Calculated properties

Ba3Zn4 [Cmcm, orthorhombic] by r²SCAN => electronic DOS at the Fermi energy 0.70 per eV per atom
CuAlOSe [P4/nmm] by r²SCAN => worst-axis resistivity scaling figure of merit ρ0 × λ 125 ×10⁻¹⁶ Ω m²
K2CrH2F8 [P21/c] by r²SCAN+U => average Bader charge of K 0.92 e, average Bader charge of Cr 2.32 e, average Bader charge of H 0.75 e, average Bader charge of F -0.71 e
YPtSn3 [I4mm, tetragonal] by r²SCAN => DOS(EF) (with SOC) 0.25 per eV per atom
Sc6Mg2Al [P-3m1, trigonal] by r²SCAN => Sc–Al nearest-neighbor distance 2.94 angstrom, shortest Sc–Sc bond length 2.99 angstrom, Sc–Mg nearest-neighbor distance 3.09 angstrom
Sm2Zn17 [P63/mmc, hexagonal] by r²SCAN => Sm 5d electron count per atom (filled states) 3.3, band center ε_5d − EF of occupied Sm states -2.09 eV, Zn 3d electron count per atom (filled states) 10, band center ε_3d − EF of occupied Zn states -7.72 eV
KTl2UCl6 [C2/m, monoclinic] by r²SCAN+U => K 3p electron count per atom (filled states) 6.0, centroid of the occupied K 3p PDOS (E_VBM = 0) -14.14 eV, Tl 6s electron count per atom (filled states) 2.0, centroid of the occupied Tl 6s PDOS (E_VBM = 0) -5.63 eV, Tl 6p electron count per atom (filled states) 0.6, U 6d electron count per atom (filled states) 1.6
Ta2CoRh [P4/mmm, tetragonal] by r²SCAN => Ta 5d partial density of states at the Fermi level per eV per Ta atom 0.78, Co 3d partial density of states at the Fermi level per eV per Co atom 0.31, Rh 4d partial density of states at the Fermi level per eV per Rh atom 0.33
HfZr5In6 [Immm, orthorhombic] by r²SCAN => ΔEf -0.4 eV/atom
Ca2ZnSi3 [Fmmm, orthorhombic] by r²SCAN => wavelength of the dip in R(λ) 620 nm, reflectance at the dip minimum 28 %
CeMgTl [P-62m, hexagonal] by r²SCAN => Mg–Tl nearest-neighbor distance 3.01 angstrom, Ce–Tl nearest-neighbor distance 3.31 angstrom
CaYPt2 [Amm2, orthorhombic] by r²SCAN => worst-axis resistivity scaling figure of merit ρ0 × λ 27.6 ×10⁻¹⁶ Ω m²